{"formula": "VO(AsO4) (vanadyl arsenate)", "sg": "#14", "xc": "DFT-r2SCAN", "density ρ [g cm⁻³]": 4.01, "ΔE vs. competing phases [meV atom⁻¹]": 7, "atomization energy per atom [eV atom⁻¹]": 4.96}
{"formula": "LiTiVO4", "sg": "#74", "xc": "r2SCAN+U", "mean atomic volume [Å3/atom]": 10}
{"formula": "Sr3Al2O6", "sg": "P21/c", "xc": "r2SCAN+rVV10", "total magnetic moment per atom [Bohr magnetons per atom]": 0.0}
{"formula": "ordered Ge0.5Si0.5O2", "sg": "#82", "xc": "DFT-HSE06", "total magnetic moment per atom [Bohr magnetons per atom]": 0.0}
{"formula": "L12 Ni3Cu", "case": "(1 1 0)-oriented surface", "xc": "DFT-r2SCAN", "work function φ [eV]": 4.5}
{"formula": "SrAcRh", "sg": "#62", "case": "neutral Sr vacancy", "xc": "DFT-r2SCAN", "change in net magnetic moment per vacancy [Bohr magnetons]": 0.00}
{"formula": "Nd8BiCr7O24", "sg": "#2", "xc": "r2SCAN+U", "compression modulus [GPa]": 183}
{"formula": "CsCl-type ThBi", "xc": "r2SCAN+rVV10", "mean atomic volume [Å3/atom]": 30}
{"formula": "ordered SnSe0.5S0.5", "sg": "#26", "xc": "optB86b-vdW", "total magnetic moment per atom [Bohr magnetons per atom]": 0.0}
{"formula": "Zn8Sn15SiO40", "sg": "Cm", "xc": "r2SCANh", "computed energy gap [eV]": 2.7}
{"formula": "Hg2ZnSe2S", "sg": "#36", "xc": "DFT-HSE06", "computed min. direct gap [eV]": 0.81, "computed Eg^SOC [eV]": 0.75}
{"formula": "MgTi35", "sg": "#187", "case": "NM calculation", "xc": "DFT-r2SCAN", "density ρ [g cm⁻³]": 4.51, "atomization energy per atom [eV atom⁻¹]": 4.57, "electronic density of states at the Fermi level N(EF) [per eV per atom]": 0.82}
{"formula": "Ga3Mo(NO2)4(NO3)16", "sg": "P1", "case": "(010) surface", "xc": "r2SCAN+rVV10", "remark": "perhaps lowered by a distortion", "surface formation energy [J/m²]": 0.2}
{"formula": "KPbP", "sg": "#186", "case": "(10-10)-oriented surface", "xc": "r2SCAN+rVV10", "work function φ [eV]": 2.8}
{"formula": "1T-titanium ditelluride", "case": "(0001)-oriented surface, slab: large", "xc": "RPBE", "OH adsorption energy (RPBE) [eV]": 1.63}
{"formula": "MgInGaO4", "sg": "R3m", "xc": "DFT-HSE06", "computed min. direct gap [eV]": 3.93, "density ρ [g cm⁻³]": 5.59, "ΔE vs. competing phases [meV atom⁻¹]": 26}